Task: estimate the r²SCAN result for P2S3Sc6Si (#12).
Answer: volume 18.6 Å^3/atom

Q: What does r²SCAN give for Nb5Pt2Ta (#115)?
A: The volume is 17.3 Å^3/atom.

Q: What does r²SCAN give for B2Ca3N4 (#12)?
A: The volume is 13.9 Å^3/atom.

Q: What does r2SCAN+rVV10 give for Ag2Br2ClRb (#11)?
A: The volume is 28.8 Å^3/atom.